Computed values

We ran r2SCAN on Li5ReO6 in C2/m and found that its Li RMS displacement per axis at 0 K is 0.087 Å, its Re RMS displacement per axis at 0 K is 0.027 Å and its O RMS displacement per axis at 0 K is 0.054 Å. We ran r²SCAN+rVV10 on barium aluminum sulfide in #125 and found that its Ba RMS displacement per axis at 0 K is 0.042 Å, its Al RMS displacement per axis at 0 K is 0.052 Å and its S RMS displacement per axis at 0 K is 0.054 Å. We ran r2SCAN on Al₂CuAgSe₄ in #121 and found that its Ag RMS displacement per axis at 0 K is 0.053 Å, its Cu RMS displacement per axis at 0 K is 0.056 Å, its Al RMS displacement per axis at 0 K is 0.053 Å and its Se RMS displacement per axis at 0 K is 0.044 Å. When RbAlN₄H₈ in #85 is calculated with r²SCAN+rVV10, the Rb RMS displacement per axis at 0 K is 0.059 Å, the Al RMS displacement per axis at 0 K is 0.055 Å, the N RMS displacement per axis at 0 K is 0.077 Å and the H RMS displacement per axis at 0 K is 0.149 Å.